Calculated properties

Within harmonic transition-state theory on optB88-vdW//rev-vdW-DF2, acac(ads) + HCOOH(ads) → Hacac(ads) + HCOO(ads) on Co(0001) (Hacac: acetylacetone (enol), acac: acetylacetonate) (remark: the same calculation in rev-vdW-DF2 missed its lab check on barriers) is found to have a log10 of the site-normalized forward rate constant in s⁻¹ at unit coverages, 200 °C of 7.9, a log10 of the site-normalized forward rate constant in s⁻¹ at unit coverages, 300 °C of 8.6, a log10 of the site-normalized forward rate constant in s⁻¹ at unit coverages, 400 °C of 9.2 and a log10 of the site-normalized backward rate constant in s⁻¹ at unit coverages, 300 °C of 7.6.

the dissociation of adsorbed CH3NH into adsorbed CH3N and H on Rh(111) was studied in rev-vdW-DF2, where its N-H separation at the saddle point for the dissociating bond equals 1.40 angstrom, its imaginary frequency of the transition state (magnitude, rigid slab) equals 1047 cm⁻¹, its q_ads(TS), net Bader charge equals -0.28 e and its zero-point energy correction to the forward activation energy equals -0.17 eV.

Within ωB97M-V//ωB97X-D3(BJ), gaseous SMe⁺ (triplet, cation of: methanethiyl radical) (remark: the singlet is spin-contaminated, so the true gap is probably about twice this) is found to have an E(singlet) − E(triplet) of 0.44 eV.

Within detailed balance with unit sticking on rev-vdW-DF2, HF adsorbed on Si-terminated TaSi2(10-12) (remark: this method missed its lab check on binding energies) is found to have a log10(k_des/s⁻¹) at 200 °C of 11.7, a log10(k_des/s⁻¹) at 300 °C of 12.0 and a log10(k_des/s⁻¹) at 400 °C of 12.1.

Within rev-vdW-DF2, CH2NH on the Al/Sc-terminated (111) surface of Al3Sc is found to have an intra-adsorbate N–H bond length of 1.02 angstrom.

polar orthorhombic (Pca21) ZrO2 with Ba on 3.12% of the cation sites and compensating vacancies on 1.56% of the O sites (stress-free, one quasi-random Zr31BaO63 cell) was studied in DFT (LDA) (remark: not checked against measurements), where its VRH bulk modulus equals 207 GPa and its Hill shear modulus, GH equals 102 GPa.

Within BEEF-vdW on rescaled rev-vdW-DF2 geometries, a single Ag-for-Pt substitution in the uppermost atomic plane of Pt(111) (remark: the same calculation in rev-vdW-DF2 missed its lab check on pure metals) is found to have an Ag_Pt defect formation energy with chemical potentials from solid Ag and solid Pt of -0.28 eV and an energy of segregation from the corresponding site 4.6 Å deep to this site (negative if favorable) of -0.40 eV.

Within rev-vdW-DF2//r2SCAN+rVV10, SiH2Cl2/rutile SnO2(110), hydroxylated (terminal OH: 4.7 nm⁻², bridging OH: 4.7 nm⁻²) (non-dissociative adsorption, θ = 0.78 nm⁻²) (remark: not checked against measurements; depends on the slab's thickness) is found to have an adsorption energy E_ads (negative = exothermic) of -0.35 eV.

the reaction CoH* → Co* + H* on Co/Si-terminated CoSi(100) was studied in rev-vdW-DF2 (remark: this method missed its lab check; the top lies below the separated reactants or products), where its reaction barrier measured from the adsorbed reactant equals 0.36 eV.

A surface O atom (bonded to 3 La, and to Mo of the adsorbate; 0.7 Å below the adsorbate-free surface's top heavy atom) beside the adsorbed product of the step O-H* + MoO2Cl2 → O-MoO2Cl* + HCl on hydroxyl-terminated hexagonal La2O3(0001) with a surface OH density of 10.0 nm⁻² (adsorbate coverage of 0.83 per nm²) was studied in PBEsol ΔSCF on r2SCAN+rVV10 geometries (remark: its lab check passed, but had no case like this; one of several forms of this termination; the surface is metastable, as it has a lower form; the substrate's O line converged slowly; the product may have lower forms; a little less sure, as it converged slowly), where its O 1s binding energy shift relative to the substrate peak equals 1.87 eV.

Within PBEsol (partly with r2SCAN force constants) + T-matrix and Boltzmann transport, Se_As in AlAs (+1 charge state, excluding phonon scattering by free carriers) (remark: the same calculation in r2SCAN missed its lab check on dopants that give free carriers; the defect's scattering is probably a little low; the change in the bonds probably reaches beyond the atoms calculated) is found to have a κph (T = 300 K, n_def = 1 × 10¹⁷ cm⁻³) of 70.5 W/(m K), a lattice thermal conductivity κL (300 K, 1e18 defects/cm³) of 70.5 W/(m K), a phonon contribution to the thermal conductivity at 300 K with 1 × 10¹⁹ defects per cm³ of 69.8 W/(m K), a κ_latt(300 K) at a defect concentration of 1×10²⁰ cm⁻³ of 64.6 W/(m K) and a kL (300 K, defect conc. 1e21 cm⁻³) of 43.3 W/(m K).

An In atom (bonded to 6 O; 3.60 Å from the defect) at an O vacancy holding two H (charge 0; as two H on metals; the missing O was bonded to 3 In and 1 Ga; nearest metals Ga at 1.9 Å, In at 2.3 Å, In at 2.4 Å, In at 2.8 Å and In at 3.6 Å) in amorphous InGaZnO4 of low density (5.53 g/cm³) was studied in DFT-r2SCAN (remark: not checked against measurements; a learned potential made the glass; includes a lasting rearrangement of the glass; with the core hole its sign may differ), where its In 1s XPS binding energy shift (initial-state approximation) referenced to the mean of all In sites in the defect-free film equals -0.02 eV and its initial-state In 1s core-level binding energy shift relative to the same atom in the defect-free structure equals 0.09 eV.

Within harmonic transition-state theory on RPBE//rev-vdW-DF2, NH3* → NH2* + H* on Ru(0001) precovered with 11.8 O/nm² (surface cell area 1.02 nm²) (remark: any barrier to entering the layer is left out) is found to have a log10 γ (reaction probability per gas-phase collision with the surface, no blocking by the layer, 300 °C) of -10.2.

Within harmonic transition-state theory on r2SCAN+rVV10//rev-vdW-DF2, the formation of HCl* and Al* from AlCl* and H* on the Al-terminated Al3Ta (110) facet (remark: the same calculation in rev-vdW-DF2 missed its lab check on barriers; probably too high; only an estimate, as no saddle converged) is found to have a log10 of the site-normalized forward rate constant in s⁻¹ at unit coverages, 200 °C of 1.9, a log10 of the site-normalized forward rate constant in s⁻¹ at unit coverages, 300 °C of 4.2, a log10 of the site-normalized forward rate constant in s⁻¹ at unit coverages, 400 °C of 5.8 and a log10 of the site-normalized backward rate constant in s⁻¹ at unit coverages, 300 °C of 12.6.

Fe_i in α-quartz SiO2 (spin magnetic moments of 3 and 4 μB in charge states +1 and 0, respectively, metastable in charge state +1) was studied in DFT-r2SCAN (remark: the spin is unsure; such values missed their lab check), where its E(q = +1, Req of q = 0) − E(q = +1, Req of q = +1) equals 3.18 eV.

Within r2SCAN+rVV10, one HCl molecule in amorphous Si28B6P4O75 (BPSG, 3 B : 2 P : 14 Si) (passing through a ring of 7 Si, 2 B and 9 O at one periodic cell's bottleneck, centred 2.1 Å from the nearest atom of the undisturbed structure, closest contact 1.95 Å between H of the gas and O of the glass) (remark: not checked against measurements; the glass is a bond-switching model; for the intact gas, which may also react with the glass; the top is approximate, as no saddle converged) is found to have a permeation barrier (highest point on the lowest-barrier path through the glass, relative to the free gas) of 0.53 eV, an overall diffusion barrier along the optimal minimum-energy path (MEP) through the glass, referenced to the lowest-energy site of 1.13 eV and a zero-point contribution to the permeation barrier of 0.06 eV.

Si–Ge bond oxidation in SiH2(GeH3)-GeH3 (SiGe cluster model) by aqueous H2O2 (stepwise oxidative pathway, 1 M etchant, 3 added explicit waters) was studied in LC-ωPBE-D3(BJ)/SMD//B3LYP-D4 (remark: this method missed its lab check), where its ΔG of the reactant complex vs. separated reactants (25 °C) equals 29.2 kJ/mol, its Gibbs free energy change for forming the intermediate adduct from the separated reactants at 25 °C equals 108.2 kJ/mol, its G(TS2) − G(separated reactants) at 25 °C (TS2: Ge–O formation, Si–Ge and O–O cleavage, H transfer) equals 145.4 kJ/mol and its G(product complex) − G(separated reactants) at 25 °C equals -387.3 kJ/mol.

Within HSE06 ΔSCF on r2SCAN+rVV10 geometries, an F atom (in F5W; bonded to W, and to Hf of the surface; F-W 2.11 Å, F-surface Hf 2.09 Å) of the adsorbed product of the step O-H* + WF6 → O-WF5* + HF on surface-hydroxylated m-HfO2(-111) (2.3 OH_t and 2.3 OH_br per nm²) (adsorbate coverage of 0.76 per nm²) (remark: its lab check passed, but had no case like this; the product may have lower forms) is found to have a F 1s core ionization energy (relative to the vacuum level of the surface with no adsorbate, calibrated using one experimental peak) of 690.27 eV.

Within rev-vdW-DF2, EtCOOH adsorbed on bare Mo(110) (non-dissociative adsorption, θ = 0.89 nm⁻²) (remark: the same calculation in r2SCAN+rVV10 missed its lab check) is found to have an adsorption energy E_ads (negative = exothermic) of -1.77 eV.

Within scalar-relativistic PBE0, an isolated pair of neutral Ni and Rb atoms (lowest electronic state found, relative to the separate atoms) (remark: not checked against measurements) is found to have an interatomic potential at 2 Å of 0.628 eV, an interatomic potential at 2.2 Å of -0.267 eV and an interatomic potential at 2.4 Å of -0.876 eV.

The H_i–P_Si complex in 4H-SiC (4H polytype, charge +1, spin 1/2, on the hexagonal site of Si, about C3v symmetry, nucleus: C with 4 Si at 1.87 to 1.90 Å, 3.55 Å from the atom with the most spin, mean of 3 alike) was studied in PBEsol on HSE06 geometries (remark: this charge is never the stable one), where its ¹³C isotropic hyperfine parameter a_iso equals 6.21 MHz, its dipolar ¹³C hyperfine coupling constant T (A∥ = a_iso + 2T) equals 0.22 MHz and its Voronoi atomic spin population ρ equals 0.001 electrons.

the antiphase boundary on (0 0 1) with displacement vector 1/2[1 0 0] in fluorite CoSi2 was studied in PBEsol + Landauer transport (remark: the same calculation in r2SCAN missed its lab check on pure metals' clean boundaries), where its RA equals 1.18 fΩ m², its ⟨R⟩, average electron reflection probability equals 48.7 % and its Landauer conductance per unit cross-sectional area equals 0.4117 ×10¹⁵ S/m².

Within DD-PBE0, amorphous indium gallium zinc oxide (In:Ga:Zn = 1:1:2 in atomic ratio) with interstitial oxygen (peroxide dumbbell when relaxed at charge 0, O–Ga 1.94 Å and O–Zn 1.98/2.24 Å at one end, O–Zn 2.09/2.22 Å at the other, εF at CBM, vs. ½O2) (remark: a learned potential made the glass; not checked against measurements, and a related check on crystals missed; a single hole may be bound too weakly; one site in one model) is found to have a formation energy at charge -1 of -0.22 eV.

wurtzite ZnO with Mg on 50% of the cation sites (stress-free, one quasi-random Zn24Mg24O48 cell, uniform polarization reversal through the layered hexagonal structure) was studied in HSE06 on r2SCAN+rVV10 geometries, where its theoretical VBM–CBM gap (at the transition state) equals 3.76 eV.

Within PBE0-D3(BJ), the gas-phase reaction SnMe3(OtBu) → SnMe3 + OtBu is found to have a R(Sn-O_LG) in the reactant, LG = leaving group of 1.983 angstrom, a total Wiberg-Mayer bond order to the dissociating ligand of 0.70, a relaxed bond force constant k_relaxed for the bond that dissociates of 289 N/m, an atoms-in-molecules (AIM) charge on the leaving ligand in the reactant of -0.67 e and a non-ZPE-corrected dissociation energy to fragments in their unrelaxed geometries of 351 kJ/mol.

Within r2SCAN+rVV10, the reaction HfCp(NMe2)3 → Hf(C5H5)(NMe2)2* + NMe2* (HfCp(NMe2)3 = (cyclopentadienyl)tris(dimethylamido)hafnium) at a full inhibitor layer of methanethiol (bound by MeSH → CH3S* + ½ H2; 6.1 per nm²), less one molecule per cell, on bare Cu(111) (1.48 nm² cell) (remark: an unconfirmed saddle; the inhibitors move aside, over an unknown barrier) is found to have a q_Bader of the reacting Hf atom at the transition state of 2.28 e and a q_Bader of the reacting N atom at the transition state of -1.14 e.

Within LAK with a full core hole on r2SCAN geometries, an O atom (of a hydroxyl; neighbours Ga at 1.92 Å (which has 5 O), Zn at 2.00 Å (4 O); H at 0.995 Å; 1.0 Å from the defect) at interstitial H (charge +1; as a hydroxyl; nearest metals Ga at 2.3 Å, Zn at 2.5 Å, Zn at 2.9 Å, In at 3.0 Å and In at 3.1 Å) in a-In–Ga–Zn–O with cation ratio In:Ga:Zn = 2:2:1 (1 eV smearing, energy calibration from the experimental ZnO peak position) (remark: not checked against measurements; a learned potential made the glass) is found to have an O K-edge absorption cross section at the 1st of 3 peaks of 1.23 Mb, an O K-edge absorption cross section at the 2nd of 3 peaks of 1.33 Mb and an O K-edge XANES peak cross-section (peak 3 of 3) of 0.36 Mb.

the aqueous cleavage of the Si-Si bond of SiH(NH2)2-SiH3 (a cluster model of silicon-rich nitride) by HF2⁻ (microsolvated by 3 extra waters, 1 mol/L etchant, associative route) was studied in ωB97M-V/C-PCM//B3LYP-D4 (remark: this method missed its lab check; in ωB97M-V/SMD it lies below a neighboring minimum, so is no barrier from that side), where its activation free energy from the separated reactants to the first transition state (Si–F bond formation) at 25 °C equals 48.3 kJ/mol.

Within transition-state theory on rev-vdW-DF2//r2SCAN+rVV10, tricarbonyl(trimethylenemethane)ruthenium adsorbed on amorphous WO3 with 4.1 OH/nm² (model of the native oxide on W) (1.46 nm² supercell, gas pressure 10 Pa) (remark: not checked against measurements; one patch of a glass that a learned potential made) is found to have a log₁₀ of the equilibrium fractional surface coverage of the undissociated molecule at 250 °C, reactions excluded of -8.4.

gaseous RuH2(CO) (name: carbonyldihydridoruthenium) was studied in ωB97M-V//ωB97X-D3(BJ), where its multiplicity of the most stable spin state equals 1.

Within PBEsol (partly with r2SCAN force constants) + T-matrix and Boltzmann transport, Er_Ga in monoclinic Ga2O3 (oct. Ga site, uncharged, defect conc. 1E20/cm³, temp. 300 K, relaxation-time approx.) (remark: the same calculation in r2SCAN missed its lab check) is found to have a frequency below which phonons contribute 50% of κL of 2.1 THz and a phonon mean free path Λ corresponding to a normalized cumulative thermal conductivity of 50% of 41 nm.

An O atom (in HOZn; bonded to H and Zn, and to Zn of the surface; accepting an H bond from O) of the adsorbed product of the step O-ZnEt* + H2O → O-Zn(OH)* + C2H6 (earlier: ZnEt2 binds at O-H and loses Et as C2H6) on hydroxylated w-ZnO(0001) with a bridging OH coverage of 5.6 nm⁻² (adsorbate coverage of 0.92 per nm²) was studied in r2SCAN+rVV10 (remark: the slab has an unscreened polarization field; the product may have lower forms), where its bonded O–H distance equals 0.97 angstrom, its bonded O–Zn distance equals 1.95 angstrom, its O(adsorbate)-Zn(surface) bond distance equals 2.04 angstrom, its length of the hydrogen bond accepted from oxygen, measured between H and the acceptor equals 2.17 angstrom and its height relative to the topmost heavy atom of the surface before adsorption equals 0.7 angstrom.